First-principles data

AlH(CH$_3$)F* → AlH(CH$_3$)* + F* on Al/Ru-terminated RuAl(110); rev-vdW-DF2; transition-state Al–F bond length for the bond being broken 2.81 Å; ν$_{imag}$ of the transition state (magnitude, slab frozen) 55 cm⁻¹; Q$_{ads}$^TS (Bader, net) -0.01 e; zero-point energy correction to the forward activation energy -0.03 eV